Computed values

Ca2PbBr6 (C2/m), -1.2% biaxial strain in the (001) plane by r²SCAN+D3(BJ) -> lowest Γ-point phonon frequency excluding acoustic modes (imaginary reported as negative) 16.39 1/cm
TaSi2C3 (P3m1), +2% uniaxial strain along [0001] by DFT-PBEsol -> lowest Γ-point phonon frequency excluding acoustic modes (imaginary reported as negative) 83.56 1/cm